Crystal  Space group  Case  Functional  Remark  Result
Rb5Co2F12  P4/m  -  r2SCAN+U  the magnetic order is undecided  largest atomic moment 0.91 μB; magnetisation 0.04 T; lead of parallel spins over the best other order 0.0 meV per magnetic atom
Ag4MoO4  P-4m2  no spin  DFT-r2SCAN  -  formation energy -1.0 eV/atom